First-principles data

* β-trisilicon tetranitride, boron–phosphorus complex (B_Si–P_Si), charge -1, spin 1/2, about C1 symmetry, nucleus: N with 1 P at 1.72 Å and 2 Si at 1.74 to 1.75 Å, 1.72 Å from the atom with the most spin: r2SCAN on HSE06 geometries (remark: this charge is never the stable one) quadrupole coupling eQVzz/h of ¹⁴N -3.18 MHz, net spin on the atom (in its Voronoi cell) 0.073 electrons
* aluminium nitride, substitutional arsenic impurity at the aluminum site (As_Al), charge +1, spin 1/2, about Cs symmetry, nucleus: N with 3 Al at 1.88 to 1.91 Å and 1 As at 2.04 Å, with the most spin: r2SCAN on HSE06 geometries (remark: this charge is never the stable one) quadrupole coupling eQVzz/h of ¹⁴N 2.23 MHz, net spin on the atom (in its Voronoi cell) 0.258 electrons
* gallium mononitride, germanium–vacancy complex (Ge_Ga–V_Ga), charge +1, spin 3/2, about C1 symmetry, nucleus: N with 3 Ga at 1.92 to 1.94 Å, 3.6 Å from the atom with the most spin, mean of 2 alike: r2SCAN on HSE06 geometries (remark: the ground state is unsure) quadrupole coupling eQVzz/h of ¹⁴N 3.89 MHz, net spin on the atom (in its Voronoi cell) 0.815 electrons